DFT results

HSE06 predicts that Co2Cu2Ni (C2/m) (remark: doubtful: it relaxed to a cell whose proportions differ from the given one's by over 8%) has an enthalpy of formation of -0.02 eV/atom.
r2SCAN gives a freestanding sheet of TiHfSSe3 (Pm, no. 6) (2 layers) an ionisation energy of 5.66 eV.
PBEsol predicts that the (010) surface of Y3Ni2Si2 (Immm) (10.1 Å film) has an E_vac − E_F of 3.70 eV.
HSE06 gives the (101) surface of Sn4AuNi (P4/mmm, no. 123) (7.4 Å film) an electronic density of states near the Fermi level (within about 0.2 eV) of 0.331 states/eV per atom.